| compound | space group | system | theory | remark | formation energy [eV per atom] | experimental value |
|---|---|---|---|---|---|---|
| SnCoIrMn | #216 | - | SOGGA11 | - | -0.25 | - |
| tin monoxide | #31 | - | GAM | doubtful: it includes the strain energy of another functional's geometry | -1.13 | SnO (romarchite, P4/nmm): formation enthalpy = -285.8 kJ/mol |
| Bi₂Zn₃S₂Cl₈ | #12 | - | SevenNet-l3i5+D3(BJ) (machine-learned potential) | - | -0.98 | - |
| V₃TaTi₂C₄ | #164 | - | MACE-MPA-0 (machine-learned potential) | - | -0.49 | - |
| In₂BPAs₂ | #6 | - | PET-OMAD-S (machine-learned potential) | - | 0.08 | - |
| HgLi2AcBi2 | P-3m1 | - | HSE06 | doubtful: it includes the strain energy of another functional's geometry | -0.67 | - |
| Zn₄Ag₅Ta | #123 | - | MACE-MPA-0 (machine-learned potential) | - | 0.04 | - |
| ZnIn₂N | #63 | - | PBEsol | - | 0.24 | - |
| Ti2MoGe2Si4 | C222 | - | AM05 | doubtful: it includes the strain energy of another functional's geometry | -0.59 | - |
| SnSb₃ | #25 | - | HSE06 | - | 0.03 | - |
| HfLa₂CaO₆ | #148 | - | MS2 | - | -3.57 | - |
| Ti₅Cu₆W | #65 | - | r2SCAN | - | 0.02 | - |
| Pt₂EuC | #180 | - | PBE+U | - | -0.30 | - |
| Ru₃WZr₂Si₃ | #38 | - | PBEsol | - | -0.75 | - |
| NiCo₃ | #59 | - | HSE06 | doubtful: it includes the strain energy of another functional's geometry | -0.01 | - |
| GaInBi₂C₂O₂ | #156 | - | r2SCAN | - | 0.02 | - |
| Zn₄FeHf | #216 | - | PBEsol | - | -0.12 | - |
| Sn₂SSe₃ | #12 | ordering with C2/m symmetry, 39% of pairs unlike | SevenNet-l3i5+D3(BJ) (machine-learned potential) | - | -0.29 | - |
| Sn₃VHfS₁₀ | #156 | - | rev-vdW-DF2 | - | -0.81 | - |
| IrLiSi₂O₆ | #146 | - | SOGGA | - | -1.94 | - |
| K4AuI2Cl | P-1 | - | PBEsol | - | -1.29 | - |
| PbHgSe2 | P-3m1 | - | r2SCAN | - | -0.34 | - |
| TiSiC₂ | #160 | - | PET-OMat-S (machine-learned potential) | - | -0.07 | - |
| InSnO₄ | #119 | - | r2SCAN | - | -1.40 | - |
| InGa2BP4 | Imm2 | - | r2SCAN | - | -0.24 | - |
| Al₂CuPt₂CoMo₂ | #115 | - | N12 | doubtful: it includes the strain energy of another functional's geometry | -0.18 | - |
| HgCd₇S₆Se₂ | #156 | - | SevenNet-0 (machine-learned potential) | - | -0.58 | - |
| Ni₃Ir₃Ge₂Si₂ | #8 | - | PBEsol | - | -0.32 | - |
| Ga₄RbCs₃H₄ | #6 | - | r2SCAN | - | -0.22 | - |
| Mg₃HgS₃Te | #156 | - | PET-MAD-S 1.6+D3(BJ) (machine-learned potential) | - | -1.15 | - |
| TaRuSi | Pnma | - | r2SCAN | - | -0.70 | - |
| VCaO₂H | #123 | - | PBEsol | - | -2.07 | - |